ωB97M-V//ωB97X-D3(BJ) run on gaseous RuOBr3, name: tribromooxoruthenium finished: Br 4p contribution to the orbital from which the electron is removed in vertical ionisation = 48 %, Ru 4d contribution to the orbital from which the electron is removed in vertical ionisation = 47 %, O 2p contribution to the orbital from which the electron is removed in vertical ionisation = 4 %, root-mean-square orbital radius r_rms of the electron removed by vertical ionization = 1.9 Å
ωB97M-V//ωB97X-D3(BJ) run on gaseous SiHCl2Br, name: bromodichlorosilane finished: Br 4p contribution to the orbital from which the electron is removed in vertical ionisation = 78 %, Cl 3p contribution to the orbital from which the electron is removed in vertical ionisation = 21 %, root-mean-square orbital radius r_rms of the electron removed by vertical ionization = 1.9 Å
ωB97M-V//ωB97X-D3(BJ) run on gaseous SnFBr3, name: tribromofluorotin finished: Br 4p contribution to the orbital from which the electron is removed in vertical ionisation = 99 %, root-mean-square orbital radius r_rms of the electron removed by vertical ionization = 2.0 Å
ωB97M-V//ωB97X-D3(BJ) run on gaseous TaClBr4, name: tetrabromochlorotantalum finished: Br 4p contribution to the orbital from which the electron is removed in vertical ionisation = 98 %, root-mean-square orbital radius r_rms of the electron removed by vertical ionization = 2.2 Å